First-principles data

With r2SCAN+rVV10, we obtain for an MFM capacitor at 0 V (ferroelectric: tetragonal P4mm PbTiO3 (001), both electrodes: Au (001)) (16 cation planes thick, ending in TiO2 below and PbO above, fcc Au strained to fit the film, abrupt single-domain model, polarized toward the top interface, reached by spontaneous reversal from the opposite polarity, at the interface that the polarization points away from) (remark: not checked against measurements; the electrode is strained by up to 5.7%; the film reconstructed here) an areal density of contacts from the film's O to the electrode's Au of 13.3 per nm², a shortest length of contacts from the film's O to the electrode's Au of 2.26 Å, a mean length of contacts from the film's O to the electrode's Au of 2.26 Å, an areal density of contacts from the film's Ti to the electrode's Au of 26.6 per nm², a shortest length of contacts from the film's Ti to the electrode's Au of 3.20 Å and a mean length of contacts from the film's Ti to the electrode's Au of 3.21 Å.